With r²SCAN+rVV10, we obtain for the (10$\bar{1}$7) Ba1 Cu2 Ga1 surface (R$\bar{3}$m) a surface energy γ of 1.01 J/m2.
Calculations on the (1 0 2) As1 Ce1 Cu1 H1 surface (P4/nmm) with r²SCAN yield a surface energy γ of 0.94 J/m2.
With r²SCAN, we obtain for the (0001) Al10 Mg1 O16 surface (R3m) a surface energy γ of 1.29 J/m2.
Calculations on the (10$\bar{1}$0) Al1 Fe8 Ta3 surface (P3m1) with r²SCAN yield a surface energy γ of 2.67 J/m2.